Simulation summary

At the BLYP level, Y2IrIn [P4/mmm, no. 123] shows a density of states within about 0.2 eV of the Fermi level of 0.605 states/eV per atom. At the MACE-MPA-0 (machine-learned potential) level, CaO3 [Aea2, no. 41] shows a shear modulus (Hill average) of 30.29 GPa, a Young's modulus (Hill average) of 80.69 GPa, a Poisson's ratio (Hill average) of 0.332, a longitudinal speed of sound in a polycrystal of 6.425 km/s, a transverse speed of sound in a polycrystal of 3.223 km/s and an elastic Debye temperature of 463.3 K. At the TPSS level, ScZnIn2 [P4/mmm, no. 123] shows a density of states within about 0.2 eV of the Fermi level of 0.334 states/eV per atom and a mean Fermi velocity of 7.787 10⁵ m/s. At the OFR2 level, CaNiSn [P4/nmm] shows a volume of 21.9 Å³/atom.